First-principles data

We ran r2SCAN+rVV10 on one H2 molecule on free-standing monolayer h-BN with a triangular 16-atom hole (ten B and six N) whose 12 rim atoms are replaced by O (physisorption site on the upper side (defect sides inequivalent after relaxation)) and found that its H-H bond length in the molecule is 0.744 Å, its largest displacement of an atom of the sheet is 0.04 Å and its net spin moment is 0.00 μB.